{"compound": "gaseous Si(NMe2)3(NEtMe)", "system": "name: tris(dimethylamino)(ethylmethylamino)silane", "method": "r2SCAN-D4//ωB97X-D3(BJ)", "remark": "not checked against measurements", "vertical ionisation energy (VIE) [eV]": 6.85, "adiabatic ionization energy [eV]": 6.85}
{"compound": "gaseous Al(OAc)", "system": "name: (acetato)aluminium", "method": "PBE0-D3(BJ)//ωB97X-D3(BJ)", "remark": "not checked against measurements", "vertical ionisation energy (VIE) [eV]": 8.13, "adiabatic ionization energy [eV]": 7.79}
{"compound": "gaseous InMe(hfac)", "system": "name: (hexafluoroacetylacetonato)(methyl)indium", "method": "PBE0-D3(BJ)//ωB97X-D3(BJ)", "remark": "not checked against measurements", "vertical ionisation energy (VIE) [eV]": 7.82, "adiabatic ionization energy [eV]": 6.67, "electron affinity (vertical) [eV]": 1.59, "EA_adiab [eV]": 2.24, "E(neutral) − E(anion) at the anion's equilibrium geometry [eV]": 2.77}
{"compound": "gaseous OSiMe3", "system": "name: trimethylsiloxyl radical", "method": "r2SCAN-D4//ωB97X-D3(BJ)", "remark": "not checked against measurements", "vertical ionisation energy (VIE) [eV]": 9.59, "adiabatic ionization potential with rearrangement of the cation [eV]": 6.14, "electron affinity (vertical) [eV]": 2.20, "E(neutral) − E(anion) at the anion's equilibrium geometry [eV]": 3.12}
{"compound": "gaseous SiF2ClI", "system": "name: chlorodifluoroiodosilane", "method": "r2SCAN-D4//ωB97X-D3(BJ)", "remark": "this method's mean absolute error is over its lab check's limit", "vertical ionisation energy (VIE) [eV]": 10.33}
{"compound": "gaseous HfCl2(NMe2)", "system": "name: dichloro(dimethylamido)hafnium", "method": "ωB97M-V//ωB97X-D3(BJ)", "remark": "not checked against measurements", "vertical ionisation energy (VIE) [eV]": 6.99, "adiabatic ionization energy [eV]": 6.80, "electron affinity (vertical) [eV]": 0.76, "EA_adiab [eV]": 0.85, "E(neutral) − E(anion) at the anion's equilibrium geometry [eV]": 1.00}
{"compound": "gaseous Ni(N2)", "system": "name: (dinitrogen)nickel", "method": "ωB97M-V//ωB97X-D3(BJ)", "remark": "not checked against measurements; unsure, as CCSD(T) disagrees", "vertical ionisation energy (VIE) [eV]": 6.91, "adiabatic ionization energy [eV]": 6.62}
{"compound": "gaseous GeF2(OH)2", "system": "name: difluorodihydroxygermane", "method": "r2SCAN-D4//ωB97X-D3(BJ)", "remark": "not checked against measurements", "vertical ionisation energy (VIE) [eV]": 12.25, "adiabatic ionization energy [eV]": 11.71, "EA_adiab [eV]": 0.87, "E(neutral) − E(anion) at the anion's equilibrium geometry [eV]": 2.99}
{"compound": "gaseous BBrI", "system": "name: bromoiodoboron", "method": "ωB97M-V//ωB97X-D3(BJ)", "remark": "not checked against measurements", "vertical ionisation energy (VIE) [eV]": 8.03, "electron affinity (vertical) [eV]": 1.00, "EA_adiab [eV]": 1.84, "E(neutral) − E(anion) at the anion's equilibrium geometry [eV]": 2.68}
{"compound": "gaseous Ta(NtBu)Cl", "system": "name: (tert-butylimido)chlorotantalum", "method": "r2SCAN-D4//ωB97X-D3(BJ)", "remark": "not checked against measurements", "vertical ionisation energy (VIE) [eV]": 7.00, "adiabatic ionization energy [eV]": 6.77, "electron affinity (vertical) [eV]": 1.31, "EA_adiab [eV]": 1.46, "E(neutral) − E(anion) at the anion's equilibrium geometry [eV]": 1.74}
{"compound": "gaseous Se(SiMe3)2", "system": "name: bis(trimethylsilyl)selenium", "method": "ωB97M-V//ωB97X-D3(BJ)", "remark": "not checked against measurements", "vertical ionisation energy (VIE) [eV]": 8.22, "adiabatic ionization energy [eV]": 7.82}
{"compound": "gaseous NbO2Br", "system": "name: bromodioxoniobium", "method": "PBE0-D3(BJ)//ωB97X-D3(BJ)", "remark": "not checked against measurements", "vertical ionisation energy (VIE) [eV]": 10.82, "adiabatic ionization energy [eV]": 10.48, "electron affinity (vertical) [eV]": 2.29, "EA_adiab [eV]": 2.46, "E(neutral) − E(anion) at the anion's equilibrium geometry [eV]": 2.64}
{"compound": "gaseous RhMeCl", "system": "name: chloro(methyl)rhodium", "method": "PBE0-D3(BJ)//ωB97X-D3(BJ)", "remark": "not checked against measurements", "vertical ionisation energy (VIE) [eV]": 8.74, "adiabatic ionization energy [eV]": 8.62, "electron affinity (vertical) [eV]": 1.48, "EA_adiab [eV]": 2.03, "E(neutral) − E(anion) at the anion's equilibrium geometry [eV]": 2.59}
{"compound": "gaseous ZrCl4(OMe2)", "system": "name: tetrachloro(dimethyl ether)zirconium", "method": "ωB97M-V//ωB97X-D3(BJ)", "remark": "not checked against measurements", "vertical ionisation energy (VIE) [eV]": 10.97, "adiabatic ionization energy [eV]": 9.81, "electron affinity (vertical) [eV]": 0.90, "EA_adiab [eV]": 1.39, "E(neutral) − E(anion) at the anion's equilibrium geometry [eV]": 1.72}
{"compound": "gaseous Si(iBu)F3", "system": "name: trifluoro(isobutyl)silane", "method": "ωB97M-V//ωB97X-D3(BJ)", "remark": "not checked against measurements", "vertical ionisation energy (VIE) [eV]": 11.47, "adiabatic ionization energy [eV]": 10.36}
{"compound": "gaseous TaCl4I", "system": "name: tetrachloroiodotantalum", "method": "B2GP-PLYP-D3(BJ)//ωB97X-D3(BJ)", "remark": "not checked against measurements", "vertical ionisation energy (VIE) [eV]": 9.83, "adiabatic ionization energy [eV]": 9.15, "EA_adiab [eV]": 2.57}